Calculated properties

reaction Al(EtCp)Cl* → AlCl* + (EtCp)* on Al-terminated NiAl(100) by optB88-vdW//rev-vdW-DF2 (remark: this method puts whole depositions too far uphill; an adsorbate's ring lies on the surface, and has nearly left its metal) => reaction energy for separately adsorbed reactants and products -0.86 eV
clean (10-10) surface of AlN, reaction TiCl4 → TiCl3* + Cl* (dissociative adsorption), 0.93 nm² cell by rev-vdW-DF2//r²SCAN+rVV10 (remark: not checked against measurements; other bonds change too) => E(product) − E(separated reactants) -3.73 eV
amorphous Hf2Si2O5N2, reaction Si-O + HCl → Si-Cl + H-O of one molecule with one Si-O bond, at one 1.61 Å bond picked for a low transition state, with the attacked Si bonded to 3 O and 1 N, and the leaving O to 2 Si at an angle of 176° to the bond by r²SCAN+rVV10 (remark: this method missed its lab check on reaction energies; a learned potential made the glass; the search is unsure in glasses with a metal; the attacked bond doesn't fully break) => ΔE_r with respect to the isolated gas molecule and the empty glass host (exothermic if < 0) 0.27 eV
adsorbed NH3 + adsorbed I → adsorbed NH2 + adsorbed HI on Al-terminated Ni2Al3(10-11) by optB88-vdW//rev-vdW-DF2 (remark: not checked against measurements) => reaction energy for separately adsorbed reactants and products 1.24 eV
the reaction Si2H6* → 2 SiH3* on Rh(111) precovered with 2.5 Me-amd per nm², 1.57 nm² cell, Me-amd: N,N'-dimethylacetamidinate by optB88-vdW//rev-vdW-DF2 (remark: not checked against measurements; it may split as it lands; a bond is so stretched that an adsorbate may be little more than its pieces) => reaction energy for separately adsorbed reactants and products -4.01 eV
Al(C2H5)* → Al* + C2H5* on the Al/Ru-terminated RuAl(110) surface by r²SCAN+rVV10//rev-vdW-DF2 (remark: this method puts whole depositions too far uphill; the slab's lower magnetic state isn't used) => reaction energy for separately adsorbed reactants and products 0.06 eV
Ru(10-10) with 6.5×10¹⁴ cm⁻² Cl adsorbed on the terrace, etch step *RuO2Cl + *Cl → RuO2Cl2(g) (the Ru is an adatom, and takes Cl from the terrace), 0.92 nm² cell by r²SCAN+rVV10 (remark: not checked against measurements; r2SCAN+rVV10's magnetism here may be an artefact; the product is barely a minimum) => reaction energy to the adsorbed products, before desorption 0.78 eV, product desorption energy 5.40 eV
reaction AlH3(N(CH3)3)* → AlH3* + N(CH3)3* on Al/Cu-terminated η2-CuAl(001) (axes b < c < a) by RPBE//rev-vdW-DF2 (remark: this method puts whole depositions too far uphill) => reaction energy for separately adsorbed reactants and products 0.21 eV
reaction AlCpCl* → AlCl* + (Cp)* on Al-terminated D023-ZrAl3(110) by rev-vdW-DF2 (remark: this method puts whole depositions too far uphill) => reaction energy for separately adsorbed reactants and products 0.27 eV
amorphous GeSe, reaction Ge-Ge + H2S → Ge-SH + H-Ge of one molecule with one Ge-Ge bond, at one 2.6 Å bond picked as typical, with the attacked Ge bonded to 3 Se and 1 Ge, and the leaving Ge to 2 Se and 1 Ge at angles of 94° and 103° to the bond by PBE0-D3(BJ) on r²SCAN+rVV10 geometries (remark: the same calculation in r2SCAN+rVV10 missed its lab check on reaction energies; a learned potential made the glass; the attacked bond doesn't fully break) => ΔE_r with respect to the isolated gas molecule and the empty glass host (exothermic if < 0) 1.34 eV
β-Si3N4(0001) with 6.0 NH2 and 6.0 NH per nm², reaction N-Si(NCO)3* + NH3 → N-Si(NCO)2(NH2)* + HNCO (co-reactant's ligand exchange; following N-H* + Si(NCO)4 → N-Si(NCO)3* + HNCO; the grafted Si is bonded to one NH of the surface), 1.50 nm² cell by RPBE//r²SCAN+rVV10 (remark: not checked against measurements; other bonds change too) => ΔE_rxn (separated reactants → separated products) 0.21 eV
Ge(111) with one H bonded to every outermost Ge atom, etch step (*Ge)2GeBr2 + Br(g) → (*Ge)GeBr3 + *Ge• (Br• breaking the Ge-Ge back bond; once the site has reacted with 1 HBr), 1.25 nm² cell by HSE06-D3(BJ)//r²SCAN+rVV10 (remark: not checked against measurements; its electronic state is in doubt; without the halogen atom's spin-orbit coupling) => energy of the product relative to the separated reactants -1.08 eV